1. m-hafnium oxide, Y-Li pair (Y_Hf–Liᵢ), charge 0: r²SCAN (remark: such values missed their lab check) initial-state O 1s binding-energy shift from the perfect crystal (one atom 3.3 Å from the defect's centre) -0.41 eV, initial-state O 1s binding-energy shift from the perfect crystal (one atom 3.4 Å from the defect's centre) 0.13 eV, initial-state O 1s binding-energy shift from the perfect crystal (one atom 3.5 Å from the defect's centre) -0.25 eV, initial-state O 1s binding-energy shift from the perfect crystal (mean over 2 atoms 3.7 Å from the defect's centre) 0.17 eV, initial-state O 1s binding-energy shift from the perfect crystal (one atom 4.2 Å from the defect's centre) -0.34 eV, initial-state O 1s binding-energy shift from the perfect crystal (one atom 6.4 Å from the defect's centre) 0.16 eV